Calculated properties

Calculations on Pd2P4SO11 (space group P2) with PBEsol yield a relative permittivity ε_r (electronic contribution, averaged over directions) of 3.557 and a n_avg (long-wavelength limit, mean over directions) of 1.886.

With r2SCAN+D3(BJ), we obtain for Ca2H3Cl (space group P-3m1) a relative permittivity ε_r (electronic contribution, averaged over directions) of 4.248, a n_avg (long-wavelength limit, mean over directions) of 2.061 and a birefringence n_∥ − n_⊥ relative to the optic axis of -0.165.

Calculations on CaBiAsO6 (space group P312) (+1% biaxial strain in the (11-20) plane) with SG4 yield a relative permittivity ε_r (electronic contribution, averaged over directions) of 4.241 and a n_avg (long-wavelength limit, mean over directions) of 2.059.

Calculations on LiCuS (space group F-43m) with SG4 (remark: doubtful) yield a relative permittivity ε_r (electronic contribution, averaged over directions) of 7.564 and a n_avg (long-wavelength limit, mean over directions) of 2.750.

With GAM, we obtain for Na4PdPtSe4 (space group Cm) (remark: doubtful) a relative permittivity ε_r (electronic contribution, averaged over directions) of 7.848 and a n_avg (long-wavelength limit, mean over directions) of 2.801.

Calculations on ZnCd3As4O14 (space group C2) with PBEsol yield a relative permittivity ε_r (electronic contribution, averaged over directions) of 3.900 and a n_avg (long-wavelength limit, mean over directions) of 1.975.

Calculations on Cs2TiBr4Cl2 (space group I4/mmm) with r2SCAN yield a relative permittivity ε_r (electronic contribution, averaged over directions) of 3.357 and a n_avg (long-wavelength limit, mean over directions) of 1.832.

Calculations on BaZrP2O8 (space group P-3m1) with LDA+U yield a relative permittivity ε_r (electronic contribution, averaged over directions) of 3.132, a n_avg (long-wavelength limit, mean over directions) of 1.770 and a birefringence n_∥ − n_⊥ relative to the optic axis of -0.008.